DFT results

When a shorted capacitor of polar (Pca21) Hf0.5Zr0.5O2 (001) on Ti-ended TiN(111) and under Mo(110) (8 cation planes thick, ordered alloy, rock-salt TiN and bcc Mo strained to fit the film, abrupt single-domain model, polarization counted from cubic fluorite, polarized toward the top interface, at the interface that the polarization points toward) is calculated with r2SCAN+rVV10 (remark: not checked against measurements), the Hf(film)–Mo(electrode) contacts per unit interface area is 13.9 per nm², the smallest interatomic separation between film-side Hf and electrode-side Mo is 2.80 angstrom and the average Hf(film)–Mo(electrode) bond length is 3.25 angstrom.